Simulation summary

4H-SiC in P6_3mc, O_C–Si_C center, 4H polytype, charge +1, spin 1/2, on the hexagonal site of C and the quasi-cubic site of C, about Cs symmetry, nucleus: Si with 4 C at 1.85 to 1.88 Å, 2.93 Å from the atom with the most spin, mean of 2 alike; DD-PBE0 on HSE06 geometries (remark: this charge is never the stable one; the isotropic part lacks core polarization); isotropic hyperfine interaction with the ²⁹Si nucleus -32.7 MHz; ²⁹Si anisotropic HFCC A_aniso (A∥ = A_iso + 2A_aniso) -1.84 MHz